compound & symmetry & system & method & result \\
\hline
CsCl-type PdAl & - & u: 3.0, double counting: fixed, bands: r2scan, kelvin: 600 & r2SCAN+DMFT at 600 K with U = 3 eV and a fixed double counting, paramagnetic & E$_{g}$ (DMFT, paramagnetic) 0.0 eV; mass enhancement m*/m from DFT+DMFT 1.00; electronic specific heat coefficient γ per formula unit from dynamical mean-field theory 1.2 mJ/(mol K²); maximum persistent local magnetic moment along one axis in the paramagnetic state (DMFT) 0.00 μ_B \\
Al1 Co1 Ni6 & P4/mmm & double counting: fixed, bands: pbesol, kelvin: 600 & PBEsol+DMFT at 600 K with a fixed double counting, paramagnetic & E$_{g}$ (DMFT, paramagnetic) 0.0 eV; mass enhancement m*/m from DFT+DMFT 2.37; electronic specific heat coefficient γ per formula unit from dynamical mean-field theory 111.3 mJ/(mol K²); maximum persistent local magnetic moment along one axis in the paramagnetic state (DMFT) 1.31 μ_B; largest instantaneous local magnetic moment along one axis from DMFT 1.76 μ_B \\